First-principles data

DFT (r2SCAN) gives Cu<sub>i</sub> in B-Ta<sub>2</sub>O<sub>5</sub> (remark: the spin is unsure; a lower state may be missing) a no. of unpaired electrons for defect charge +3 of 2, a no. of unpaired electrons for defect charge +2 of 1, a no. of unpaired electrons for defect charge +1 of 0.0, an on-site magnetic moment of Cu in the +3 charge state, integrated over the PAW sphere of 0.93 μ_B and an on-site magnetic moment of Cu in the +2 charge state, integrated over the PAW sphere of 0.65 μ_B.
r²SCAN-D4//ωB97X-D3(BJ) predicts that dissociative ionization of gaseous CF<sub>3</sub>CF<sub>2</sub>CHF<sub>2</sub> to C<sub>2</sub>F<sub>5</sub>⁺ + CHF<sub>2</sub> + 2e⁻ by electron impact (parent molecule: 1,1,1,2,2,3,3-heptafluoropropane) has a thermochemical threshold E<sub>th</sub>(0 K) of 12.85 eV.
DFT (r2SCAN) predicts that interstitial Rh in monoclinic HfO2 (P21/c) (net spin 1 μB at charge +2 and 0 μB at charge +1) (remark: this method missed its lab check) has a trap level E<sub>t</sub> − E<sub>v</sub> (2+/+) of 1.53 eV and a trap depth E<sub>c</sub> − E<sub>t</sub> (2+/+) of 3.05 eV.
harmonic transition-state theory on r²SCAN+rVV10//rev-vdW-DF2 predicts that CH2CHC(O)CCHC(a) → CHCHC(O)CCHC(a) + H(a) on the Mo(110) facet (remark: the same calculation in rev-vdW-DF2 missed its lab check on barriers) has a log10 of the rate constant of the forward reaction in s⁻¹ at 200 °C of 9.0, a log10 of the rate constant of the forward reaction in s⁻¹ at 300 °C of 9.7, a log10 of the rate constant of the forward reaction in s⁻¹ at 400 °C of 10.3 and a log10(k<sub>rev</sub>/s⁻¹) at 300 °C, per site at unit coverages of 3.4.
a collision-limit estimate on PBE0-D3(BJ) with Lindemann falloff gives the gas-phase reaction SiCl3OCH3 → SiCl3OCH2 + H (remark: not checked against measurements) a log10 of the upper-bound rate coefficient in s⁻¹ (300 °C, 100 Pa N<sub>2</sub> buffer gas) of -18.8.
r²SCAN+rVV10 predicts that an unsupported (100) nanosheet comprising 8 cationic layers of t-ZrO<sub>2</sub> (P42/nmc) (orientation referred to a 3.6 Å × 3.6 Å × 5.2 Å cell, in-plane strain ε<sub>xx</sub> = ε<sub>yy</sub> = +1.5%, uncovered faces) (remark: not checked against measurements; it may have no barrier to the lower form; only metastable; the k-mesh can miss a band edge) has an average ionization potential of the two surfaces of 6.22 eV, an EA (average of both surfaces) of 2.51 eV and a calculated bandgap (counting any surface states) of 3.7 eV.
r²SCAN+rVV10 predicts that gallium-doped TiO<sub>2</sub> anatase (4 Ga in place of titanium and 2 vacant oxygen sites in 8 formula units) (most stable arrangement identified, P1 cell fully relaxed at 0 GPa, ideal anatase axis convention with a ≤ b) (remark: not checked against measurements; the anatase cell is probably only metastable; the anatase cell is partly reconstructed) has an a of 3.371 Å, a b lattice parameter of 3.749 Å, a c of 10.041 Å, a cell volume divided by the number of formula units of 31.72 Å3 and a maximum deviation of the cell angles from 90° of 1.6 degrees.
r²SCAN on HSE06 geometries predicts that Ga<sub>As</sub> in GaAs (charge +1, spin 3/2, about Td symmetry, nucleus: As with 4 Ga at 2.45 Å, 6.95 Å from the atom with the most spin, mean of 12 alike) (remark: the ground state is unsure) has a C<sub>Q</sub>(⁷⁵As) of 3.84 MHz and a site spin magnetisation (Voronoi-cell integration) of 0.004 electrons.
BEEF-vdW on rescaled rev-vdW-DF2 geometries predicts that outward diffusive transport of oxygen at the aluminum termination of θ-CuAl<sub>2</sub>(001) (oxygen at 1.4 atoms/nm², resurfacing from the most favorable site at most 2.15 Å deep to the most favorable surface site) (remark: not checked against measurements) has a ZPE-uncorrected overall barrier of 0.87 eV.
optB88-vdW//rev-vdW-DF2 predicts that the reaction CH* → C* + H* on Mo/N-terminated β-Mo2N(001) (remark: the same calculation in rev-vdW-DF2 missed its lab check) has an activation energy from the adsorbed reactant of 0.57 eV.
PBE0-D3(BJ)//ωB97X-D3(BJ) predicts that the Cl⁻ + Zn(GeH<sub>3</sub>)⁺ ion-pair channel of gas-phase Zn(GeH<sub>3</sub>)Cl under electron impact (remark: not checked against measurements) has a thermochemical threshold E<sub>th</sub>(0 K) of 7.82 eV.
r²SCAN+rVV10//rev-vdW-DF2 gives Al(N(CH<sub>3</sub>)<sub>2</sub>)2F on Al-terminated RuAl(100) (remark: the same calculation in rev-vdW-DF2 missed its lab check) a surface binding energy of the adsorbate, E<sub>b</sub> (negative if bound) of -3.71 eV and an E<sub>form</sub> (ref. Al(s), CH<sub>4</sub>(g), NH<sub>3</sub>(g), HF(g), H<sub>2</sub>(g)) of -1.26 eV.
rev-vdW-DF2 predicts that H/TiN(100) adlayer system with atomic H on the mixed N/Ti termination (surface cell area 1.07 nm²) (remark: at best metastable in rev-vdW-DF2) has a work function for an areal density of 13.0 adsorbates per nm² of 5.63 eV, an average net Bader charge on each adsorbate at 13.0 nm^-2 of -0.07 e, a work function for an areal density of 20.5 adsorbates per nm² of 5.47 eV, an average net Bader charge on each adsorbate at 20.5 nm^-2 of 0.02 e, a work function for an areal density of 22.4 adsorbates per nm² of 6.00 eV and an average net Bader charge on each adsorbate at 22.4 nm^-2 of 0.00 e.
PBEsol on HSE06 geometries gives the Sb<sub>Si</sub>–C<sub>i</sub> center in Si (charge +2, spin 1/2, about Cs symmetry, nucleus: Si with 4 Si at 2.29 to 2.36 Å, 3.39 Å from the atom with the most spin, mean of 2 alike) (remark: another electronic state than HSE06's) a site spin magnetisation (Voronoi-cell integration) of 0.011 electrons.
DFT (r2SCAN) predicts that a Zn atom (bonded to 3 O and 1 H; to 4 O without the defect; 1.72 Å from the defect) at interstitial H (charge -1; as H on metal; nearest metals Zn at 1.7 Å, Zn at 1.7 Å, Ga at 2.8 Å, Zn at 3.0 Å and In at 3.1 Å) in amorphous 5:1:6 indium-gallium-zinc oxide (remark: not checked against measurements; a learned potential made the glass; usually not the lowest form at this charge; without the cell's charged background, about 0.2 eV higher per unit of positive charge; with the core hole its sign may differ) has an initial-state zinc 1s core-electron binding energy minus its mean value in the film without defects of 0.32 eV and a Zn 1s binding energy shift without final-state effects, relative to the same atom in the absence of the defect of 0.34 eV.
LAK on r²SCAN geometries gives a Ga atom (bonded to 4 O; 3.40 Å from the defect) at interstitial H (charge +1; as a hydroxyl; nearest metals In at 2.4 Å, In at 2.6 Å, Ga at 2.9 Å, Ga at 3.0 Å and Zn at 3.2 Å) in low-density amorphous structure of InGaZnO<sub>4</sub> at 5.24 grams per cubic centimetre (remark: such values missed their lab check; a learned potential made the glass) a NQCC C_Q for Ga-71 of 24.0 MHz.
r²SCAN+rVV10 gives a B atom (in BCl2; bonded to 2 Cl, and to O of the surface) of the adsorbed product of the step O-H* + BCl3 → O-BCl2* + HCl on amorphous SiO<sub>2</sub> with 4.1 OH groups/nm² (adsorbate coverage of 0.69 per nm²) (remark: one small patch, and a learned potential made the glass; the surface is metastable, as it has a lower form; the product may have lower forms) a B-Cl bond length (min) of 1.74 Å, a d<sub>max</sub>(B–Cl) of 1.78 Å, a distance from adsorbate B to the bonded surface O atom of 1.33 Å and a vertical position with respect to the top non-H surface atom prior to adsorption of 0.2 Å.
hybrid DFT (HSE06) gives substitutional Al at a Si dangling-bond site back-bonded to three N atoms near the SiO<sub>2</sub>/Si<sub>3</sub>N<sub>4</sub> interface (distance from interface 1 into the amorphous Si<sub>3</sub>N<sub>4</sub>: 2.0 Å) (remark: one site in one model; a metastable level; the glass itself may hold the carrier; includes a wider rearrangement of the stack; this method missed its lab check) an ε(+2/+1) − E<sub>VBM</sub>, a-Si<sub>3</sub>N<sub>4</sub> of 0.99 eV and an ε(+1/0) − E<sub>VBM</sub>, a-Si<sub>3</sub>N<sub>4</sub> of 0.28 eV.
transition-state theory on HSE06-D3(BJ)//r²SCAN+rVV10 predicts that the reaction Ge-H* + AlMe2(OiPr) → Ge-AlMe(OiPr)* + CH4 (ligand exchange on a hydrogen-ended surface) on Ge(100)-(2×1), with one H on each dimer atom (1.28 nm² cell) (remark: not checked against measurements) has a log k (base 10, s⁻¹) referenced to the adsorbed state, T = 100 °C of -0.5, a log k (base 10, s⁻¹) referenced to the adsorbed state, T = 200 °C of 2.4, a log k (base 10, s⁻¹) referenced to the adsorbed state, T = 300 °C of 4.2 and a log k (base 10, s⁻¹) referenced to the adsorbed state, T = 400 °C of 5.5.
HSE06 on r²SCAN+rVV10 geometries predicts that Y/F co-substituted polar orthorhombic Hf<sub>0.5</sub>Zr<sub>0.5</sub>O<sub>2</sub>, Y at 6.25% of the cation sublattice and F at 3.12% of the anion sublattice (zero pressure, single Hf<sub>15</sub>Zr<sub>15</sub>Y<sub>2</sub>O<sub>62</sub>F<sub>2</sub> SQS realization, uniform (no nucleation or domain walls) switching via Pbcm with through-plane O displacement past the cations) (remark: not checked against measurements) has an energy barrier to polarisation reversal, ΔE<sub>b</sub> of 172.1 meV per formula unit.
HISS + transition-state theory with a kT/h prefactor predicts that a-HfO<sub>2</sub>/a-In<sub>3</sub>GaZn<sub>2</sub>O<sub>8</sub> interface with a nearby oxygen vacancy (6.0 Å into the amorphous HfO2 from interface 2, total charge +1, reaction: H in the O vacancy → the vacancy + H on a nearby anion) (remark: one path at one site in one model; may include a change elsewhere in the stack; not checked against measurements) has an order of magnitude, log10(k/s⁻¹), of the forward rate with zero-point vibrational energy correction at 125 °C of -25.0 and an order of magnitude, log10(k/s⁻¹), of the forward rate with zero-point vibrational energy correction at 400 °C of -9.3.
harmonic transition-state theory on r²SCAN+rVV10//rev-vdW-DF2 predicts that the reaction Ti(CH3)2Cp2* → Ti(cyclo[CCHCHCHCH])(CH3)2(Cp)* + H* on Si-terminated C54-TiSi2(111) precovered with 17.6 Ti per nm² (surface cell area 1.82 nm²) (remark: the same calculation in rev-vdW-DF2 missed its lab check on clean surfaces' barriers; may include the slab's own magnetism; the program warned about an electronic state; the barrier may be too low, as DFT didn't follow the whole path; may be too fast, as any rise to the separated fragments isn't counted) has a log10 of the reactive sticking probability at 300 °C of 0.0.
DFT (r2SCAN) predicts that Mo<sub>C</sub> in 4H-SiC (4H crystal, +2 charged defect, Mo relaxes away from the C h-site, interstitial-like with an adjacent vacancy) has a distance r(Mo–Si) to the nearest Si (counting atoms neighbouring Mo or its initial position) of 2.19 Å, a Mo–Si bond-stretching force constant (closest Si atom among the neighbours of Mo and of its original site) of 20.0 eV/Å², a distance r(Mo–C) to the 2 nearest C atoms adjacent to Mo or to its site before relaxation of 2.23 Å, a longitudinal force constant between Mo and each of the 2 nearest C atoms neighboring it or its starting site of 9.8 eV/Å², a molybdenum–silicon separation (2nd–3rd closest Si atoms neighbouring Mo or its initial position) of 2.32 Å and a Mo–Si stretching force constant for the 2nd to 3rd nearest Si atoms among the neighbors of Mo and of its initial site of 11.8 eV/Å².
harmonic transition-state theory on r²SCAN+rVV10//rev-vdW-DF2 gives the decomposition of chemisorbed or physisorbed CH<sub>2</sub>NH to surface-bound CH<sub>2</sub>N and H on Ni/Si-terminated NiSi(111) (remark: the same calculation in rev-vdW-DF2 missed its lab check on barriers) a log10 of the rate constant of the forward reaction in s⁻¹ at 200 °C of -1.9, a log10 of the rate constant of the forward reaction in s⁻¹ at 300 °C of 0.8, a log10 of the rate constant of the forward reaction in s⁻¹ at 400 °C of 2.7, a log10(k<sub>rev</sub>/s⁻¹) at 300 °C, per site at unit coverages of -1.1 and a log10 of the reactive sticking probability at 300 °C of 0.0.
HSE06 + Boltzmann transport with a constant mean free path predicts that TaZn<sub>2</sub> (P6<sub>3</sub>/mmc) (r²SCAN geometry) (remark: the same calculation in r2SCAN missed its lab check; the mean Hall coefficient's sign depends on the scattering that is assumed) has an ordinary Hall coefficient R<sub>0</sub> at 295 K in a weak field parallel to a (negative for electron-like carriers) of 7.12 ×10⁻¹⁰ m³/C, an ordinary weak-field Hall coefficient at 295 K with the field along the c axis (negative for electron-like carriers) of -5.32 ×10⁻¹⁰ m³/C and an ordinary R<sub>H</sub> at 295 K (low-field limit, directional average, negative if electron-like) of 2.97 ×10⁻¹⁰ m³/C.
r²SCAN-D4//PBE0-D3(BJ) gives the gas-phase reaction [In(SiMe3)3]2 → 2 In(SiMe3)3 (remark: not checked against measurements) a dissociation enthalpy at 298 K of 102.3 kJ/mol.
DFT (r2SCAN) gives tantalum on a rhodium site at an antiphase domain boundary lying on (110) in RhAl (Pm-3m) (R = 1/2[1-11], after in-plane sliding away from the ideal structure) a magnetic moment of Ta far from the fault of 1.17 μ_B.
r²SCAN+rVV10//rev-vdW-DF2 predicts that NH on Rh(211) (surface cell area 1.07 nm²) (remark: the slab's lower magnetic state isn't used) has a mean energy of formation per adsorbate from NH<sub>3</sub>(g) and H<sub>2</sub>(g) at 0.9 per nm² of -0.25 eV, a mean energy of formation per adsorbate from NH<sub>3</sub>(g) and H<sub>2</sub>(g) at 3.7 per nm² of -0.20 eV, a mean energy of formation per adsorbate from NH<sub>3</sub>(g) and H<sub>2</sub>(g) at 5.6 per nm² of -0.14 eV, a mean energy of formation per adsorbate from NH<sub>3</sub>(g) and H<sub>2</sub>(g) at 7.5 per nm² of 0.02 eV, a mean energy of formation per adsorbate from NH<sub>3</sub>(g) and H<sub>2</sub>(g) at 9.4 per nm² of 0.17 eV and a mean energy of formation per adsorbate from NH<sub>3</sub>(g) and H<sub>2</sub>(g) at 11.2 per nm² of 0.30 eV.
scalar-relativistic r²SCAN gives an isolated neutral Mo–Bi atom pair (projectile: Mo, target: Bi at rest, energy: lab frame, scattering: classical, potential: repulsive part, state: lowest found) (remark: not checked against measurements) a nuclear stopping cross-section ε<sub>n</sub> at an incident energy of 146 eV of 373 eV Å², a nuclear stopping cross-section ε<sub>n</sub> at an incident energy of 438 eV of 707 eV Å², a nuclear stopping cross-section ε<sub>n</sub> at an incident energy of 1459 eV of 1330 eV Å² and a nuclear stopping cross-section ε<sub>n</sub> at an incident energy of 4377 eV of 2230 eV Å².
r²SCAN on r²SCAN+rVV10 geometries predicts that the adsorbed product of the step HfCl4 → HfCl3* + Cl* on clean InP(110) slab (adsorbate coverage of 0.68 per nm²) (remark: the product may have lower forms) has a vacuum level with the adsorbate relative to that of the adsorbate-free surface of 0.16 eV.
r²SCAN-D4//ωB97X-D3(BJ) gives the gas-phase ligand exchange Ti(N(CH3)2)3Cp + BH3 → TiH(N(CH3)2)2Cp + BH2N(CH3)2 (remark: not checked against measurements) a ΔH of reaction at 298 K of -88.6 kJ/mol.
r²SCAN+rVV10 predicts that Zr adatom on a free-standing graphene sheet with a C monovacancy edged by 3 N dopants, one on each rim site (at its final position after adsorption) has a Bader charge on the Zr atom of 1.78 e, a nearest-neighbour Zr–N distance of 2.07 Å and a nearest-neighbour Zr–C distance of 2.34 Å.